First-principles data

orthorhombic Cu₆GaPb [Pmm2, #25]; PET-OMAD-S (machine-learned potential); formation enthalpy 0.1 eV atom⁻¹
tetragonal BaSrHfSnO₆ [P4/n, #85]; GGA-PBEsol (remark: doubtful: it includes the strain energy of another functional's geometry); formation enthalpy -2.9 eV atom⁻¹
monoclinic MgZnW₂O₈ [P2, #3]; r2SCAN meta-GGA (remark: doubtful: it includes the strain energy of another functional's geometry); formation enthalpy -2.4 eV atom⁻¹
InAlPAs [P3m1]; SCAN (remark: doubtful: it includes the strain energy of another functional's geometry); formation enthalpy -0.4 eV atom⁻¹
cubic Cs₂WI₆ [Fm3̄m, #225]; MACE-MPA-0 (machine-learned potential); formation enthalpy -0.9 eV atom⁻¹
tetragonal magnesium metastannate (MgSnO₃) [P4mm, #99]; MACE-MPA-0+D3(BJ) (machine-learned potential); formation enthalpy -2.0 eV atom⁻¹
monoclinic VPt₃Se₈ [P2/m, #10]; PBE+D3(BJ); formation enthalpy -0.4 eV atom⁻¹
rhombohedral Ga₇AlN₂P₆ [R3m, #160]; MACE-MPA-0 (machine-learned potential); formation enthalpy -0.4 eV atom⁻¹
CdInAlTe₄, ultrathin sheet; SevenNet-0 (machine-learned potential); formation enthalpy -0.4 eV atom⁻¹
orthorhombic YSc₂Al₂N₅ [Imm2, #44]; r2SCAN+rVV10+SOC; formation enthalpy -1.7 eV atom⁻¹
monoclinic AlGa₇PAs₇ [Cm, #8]; MACE-MPA-0 (machine-learned potential); formation enthalpy -0.4 eV atom⁻¹
BiScSb2Te6 [R3m]; MACE-MPA-0 (machine-learned potential) (remark: doubtful: it includes the strain energy of another functional's geometry); formation enthalpy -0.4 eV atom⁻¹
orthorhombic ZrMoCo₆ [Pmm2, #25]; SevenNet-l3i5 (machine-learned potential); formation enthalpy -0.1 eV atom⁻¹
orthorhombic BaSrRu₂O₆ [Amm2, #38]; SevenNet-l3i5 (machine-learned potential); formation enthalpy -1.7 eV atom⁻¹
tetragonal ditantalum boride (Ta₂B) [I4/mcm, #140]; GGA-PBE (remark: doubtful: it includes the strain energy of another functional's geometry); formation enthalpy -0.5 eV atom⁻¹
tetragonal NaLaZr₂O₆ [I4̄2m, #121]; BLYP; formation enthalpy -3.4 eV atom⁻¹
hexagonal MoReS₂Se₂ [P6̄m2, #187]; PBE+D3(BJ); formation enthalpy -0.5 eV atom⁻¹
Chevrel-phase Mo₆AgS₈; PET-OMat-S (machine-learned potential); formation enthalpy -0.7 eV atom⁻¹
TiCrS2 [P-3m1]; MACE-MPA-0 (machine-learned potential); formation enthalpy -1.0 eV atom⁻¹
trigonal MgZn₂O₃ [P3m1, #156]; SevenNet-l3i5 (machine-learned potential); formation enthalpy -1.8 eV atom⁻¹
α-gallium(III) phosphate [P3₁21, #152]; GGA-PBE; formation enthalpy -2.1 eV atom⁻¹; vs experimental value: formation enthalpy = -1413 kJ/mol, or -2.441 eV/atom (trigonal)
trigonal Ga₂AlPSb₂ [P3m1, #156]; GGA-PBEsol (remark: doubtful: it includes the strain energy of another functional's geometry); formation enthalpy -0.2 eV atom⁻¹
Hf2Ta [P-3m1]; PET-OMat-S (machine-learned potential); formation enthalpy 0.2 eV atom⁻¹
6H-cadmium diiodide [P3m1, #156]; PBE+D3(BJ); formation enthalpy -0.9 eV atom⁻¹; vs experimental value: CdI2 (phase not stated): formation enthalpy = -48 kcal/mol (298 K)